{"formula": "Mg2Fe3Ge", "sg": "R-3m", "xc": "r²SCAN", "remark": "doubtful: it includes the strain energy of another functional's geometry", "formation energy [eV/atom]": 0.01}
{"formula": "triclinic Sn3Ge3SeS3Te2", "sg": "#1", "case": "P1-ordered, unlike-pair fraction 38%", "xc": "LDA", "remark": "doubtful: it includes the strain energy of another functional's geometry", "formation energy [eV/atom]": -0.32}
{"formula": "orthorhombic PtSnO4", "sg": "#65", "case": "-0.75% isotropic strain within the (100) plane", "xc": "rev-vdW-DF2", "volume [Å³/atom]": 11.6}
{"formula": "monoclinic Pb7S5Se2", "sg": "#12", "case": "+3% isotropic strain within the (001) plane", "xc": "PET-MAD-S 1.6 (machine-learned potential)", "volume [Å³/atom]": 28.4}
{"formula": "WRhNi2", "sg": "I4/mmm", "case": "-1% biaxial strain in the (100) plane", "xc": "PBEsol", "volume [Å³/atom]": 12.3}
{"formula": "monoclinic Ge7Si", "sg": "#8", "case": "+2.25% [100] uniaxial strain, lateral dimensions fixed", "xc": "Tersoff (force field)", "energy relative to the unstrained cell [meV/atom]": 5.577, "uniaxial stress, positive in tension [GPa]": 3.537}
{"formula": "tetragonal FeMnNbSc", "sg": "#131", "case": "+3% isotropic strain within the (001) plane", "xc": "PBEsol+SOC", "net magnetic moment [μB/atom]": 0.14}
{"formula": "rhombohedral LuSiO", "sg": "#166", "xc": "B3LYP", "calculated smallest direct gap [eV]": 2.134}
{"formula": "rhombohedral Hf2WVC4", "sg": "#166", "xc": "MACE-MPA-0 (machine-learned potential)", "shear modulus (Hill average) [GPa]": 183.6, "Young's modulus (Hill average) [GPa]": 461.4, "elastic constant C11 [GPa]": 549.8, "elastic constant C12 [GPa]": 184.2, "elastic constant C13 [GPa]": 214.6, "elastic constant C33 [GPa]": 518.6}
{"formula": "cubic Fe5Ti", "sg": "#216", "xc": "EAM (force field)", "shear modulus (Hill average) [GPa]": 82.88, "Young's modulus (Hill average) [GPa]": 215.6, "elastic constant C11 [GPa]": 269.0, "elastic constant C12 [GPa]": 135.5, "elastic constant C44 [GPa]": 95.78, "Poisson's ratio (Hill average)": 0.300}
{"formula": "orthorhombic RuW5Mo6", "sg": "#71", "case": "in the unit cell of Ta6W5Ru", "xc": "r²SCAN", "density of states within about 0.4 eV of the Fermi level [states/eV per atom]": 0.768}
{"formula": "tetragonal CrCs2F4", "sg": "#139", "xc": "r²SCAN+rVV10", "remark": "not the ground state", "formation energy [eV/atom]": -2.93}
{"formula": "rhombohedral MnV3Zn2O8", "sg": "#166", "xc": "HSE06", "largest spin moment on one atom [μB]": 4.023}
{"formula": "FeNi2Au", "sg": "R-3m", "case": "+1.5% biaxial strain in the (0001) plane", "xc": "r²SCAN", "density of states within about 0.2 eV of the Fermi level [states/eV per atom]": 0.802, "mean Fermi velocity [10⁵ m/s]": 3.848, "spin polarisation near the Fermi level [%]": -66.21, "largest spin moment on one atom [μB]": 3.134}
{"formula": "Co2PtCu8", "sg": "C2/m", "xc": "PET-OMat-S (machine-learned potential)", "formation energy [eV/atom]": 0.04}
{"formula": "Sr2RuAlO6", "sg": "Fm-3m", "case": "+2% biaxial strain in the (001) plane, other dimensions held", "xc": "BEEF-vdW", "remark": "not the ground state", "largest spin moment on one atom [μB]": 1.878, "energy relative to the unstrained cell [meV/atom]": 9.540, "mean in-plane stress, positive in tension [GPa]": 6.542}